DFT results

With RPBE on r²SCAN geometries, we obtain for one impact of a neutral 50 eV Ar atom on rearranged form of amorphous SiO2 with F (incident along the normal, aimed at a point 0.1 Å from the middle of the widest gap between the top atoms, on a line that passes 1.84 Å from F 0.5 Å below the top and 1.56 Å from O 1.2 Å below the top, slab at 0 K, at the moment of the greatest force on the projectile) (remark: not checked against measurements; one trajectory, not a mean; a learned potential made the glass) a potential energy with respect to the substrate at rest and the projectile at infinite separation of 21.00 eV. With DFT (r2SCAN), we obtain for one impact of a neutral 15 eV Ar atom on bare Mo(110) (incident along the normal, aimed at a point 0.1 Å from the highest Mo atom, on a line that passes 0.10 Å from Mo at the top and 1.47 Å from Mo 2.1 Å below the top, slab at 0 K, at the moment of the greatest force on the projectile) (remark: not checked against measurements; one trajectory, not a mean) a potential energy with respect to the substrate at rest and the projectile at infinite separation of 11.45 eV. Calculations on one impact of a neutral 25 eV Ar atom on fluorine-terminated silicon (100) in the 2×1 reconstruction (one F at each end of every dimer) (incident along the normal, aimed at a point 0.1 Å from the highest Si atom, on a line that passes 0.59 Å from F 1.5 Å above the top and 0.10 Å from Si at the top, slab at 0 K, at the moment of the greatest force on the projectile) with HSE06 on r²SCAN geometries (remark: not checked against measurements; one trajectory, not a mean) yield a potential energy with respect to the substrate at rest and the projectile at infinite separation of 8.52 eV. Calculations on one impact of a neutral 4 eV Xe atom on uncovered Pt(111) substrate (incident axis tilted 45° from the surface normal, two top-layer Pt atoms 1.72 and 1.99 Å off axis, slab T = 0 K, at the time step of largest force on the projectile) with r²SCAN+rVV10 on r²SCAN geometries (remark: not checked against measurements; one trajectory, not a mean) yield a potential energy with respect to the substrate at rest and the projectile at infinite separation of 1.10 eV. Calculations on one impact of a neutral 15 eV He atom on uncovered W(100) substrate (incident along the normal, on a line that passes 1.41 Å from W at the top and 1.74 Å from W at the top, slab at 0 K, at the moment of the greatest force on the projectile) with PBEsol on r²SCAN geometries (remark: not checked against measurements; one trajectory, not a mean) yield a potential energy with respect to the substrate at rest and the projectile at infinite separation of 13.98 eV. Calculations on one impact of a neutral 25 eV He atom on clean monoclinic HfO<sub>2</sub>(-111) surface (incident along the normal, aimed at a point 0.1 Å from the highest Hf atom, on a line that passes 1.69 Å from O at the top and 0.10 Å from Hf 0.9 Å below the top, slab at 0 K, at the moment of the greatest force on the projectile) with PBEsol on r²SCAN geometries (remark: not checked against measurements; one trajectory, not a mean) yield a potential energy with respect to the substrate at rest and the projectile at infinite separation of 23.99 eV. With r²SCAN+rVV10 on r²SCAN geometries, we obtain for one impact of a neutral 25 eV Ar atom on bare Si0.5Ge0.5(100), with buckled dimers (p(2×2)) (incident along the normal, aimed at a point 0.1 Å from the highest Si atom, on a line that passes 0.10 Å from Si 0.9 Å below the top and 1.97 Å from Ge 3.1 Å below the top, slab at 0 K, at the moment of the greatest force on the projectile) (remark: not checked against measurements; one trajectory, not a mean) a potential energy with respect to the substrate at rest and the projectile at infinite separation of 12.32 eV. With PBEsol on r²SCAN geometries, we obtain for one impact of a neutral 25 eV H atom on monolayer MoS<sub>2</sub> (incident along the normal, aimed at a point 0.1 Å from the highest Mo atom, on a line that passes 1.77 Å from S at the top and 1.80 Å from S at the top, slab at 0 K, at the moment of the greatest force on the projectile) (remark: not checked against measurements; one trajectory, not a mean) a potential energy with respect to the substrate at rest and the projectile at infinite separation of 24.42 eV. With PBEsol on r²SCAN geometries, we obtain for one impact of a neutral 25 eV Ar atom on free sheet of graphene (incident along the normal, on a line that passes 1.10 Å from C at the top and 1.11 Å from C at the top, slab at 0 K, at the moment of the greatest force on the projectile) (remark: not checked against measurements; one trajectory, not a mean) a potential energy with respect to the substrate at rest and the projectile at infinite separation of 12.82 eV. Calculations on one impact of a neutral 50 eV Ar atom on initially bare Cu(111), after adding 9.1 Cl per nm² (incident along the normal, aimed at a point 0.1 Å from the middle of the widest gap between the top atoms, on a line that passes 0.09 Å from Cu 0.5 Å below the top and 1.39 Å from Cu 2.5 Å below the top, slab at 0 K, at the moment of the greatest force on the projectile) with r²SCAN+rVV10 on r²SCAN geometries (remark: not checked against measurements; the pseudopotentials make the closest collision's repulsion too high; one trajectory, not a mean) yield a potential energy with respect to the substrate at rest and the projectile at infinite separation of 32.01 eV. With RPBE on r²SCAN geometries, we obtain for one impact of a neutral 5 eV H atom on uncovered Ru(0001) substrate (normally incident on a substrate at 0 K, aimed 0.1 Å off the outermost ruthenium atom, along a line 0.10 Å from top-layer ruthenium and 1.48 Å from ruthenium 2.0 Å beneath the top, when the projectile experiences its largest force) (remark: not checked against measurements; one trajectory, not a mean; leaves out the loss to the electrons, which may be larger) a potential energy with respect to the substrate at rest and the projectile at infinite separation of 5.27 eV.